Simulation summary

pseudomorphic Zr on monolayer MoS2; r2SCAN+rVV10; biaxial misfit strain (positive if stretched) (against its own hcp (0001)): -1.9 %
2-atom Ir cluster on α-cristobalite SiO₂(101) at 4.9 F nm⁻², adsorption only, no surface reaction; rev-vdW-DF2 (remark: the same calculation in r2SCAN+rVV10 missed its lab check; rests on an intact structure that is metastable against reacting with the surface); energy of the heaped or upright form less the flat-lying form: 0.05 eV
V_O with added S near the a-Al₂O₃/a-InGa₃Zn₂O₈ interface, in the amorphous Al₂O₃, 0.7 Å away from interface 1; r2SCAN (remark: one site in one model; a lower structure may be missing; includes a wider rearrangement of the stack; an unsure charge correction; its depth differs with its charge; not checked against measurements); passivation reaction energy (negative if exothermic) exchanging atoms with orthorhombic S8 (Fermi level at mid-gap of amorphous InGa3Zn2O8): -0.11 eV; passivation reaction energy (negative if exothermic) from H2S, releasing H2 (Fermi level at mid-gap of amorphous InGa3Zn2O8): 0.17 eV
*CH₃CCH → *CH₃CC + *H over Ru(101̄1); RPBE//rev-vdW-DF2 (remark: not checked against measurements); reaction energy (each species adsorbed separately): -0.37 eV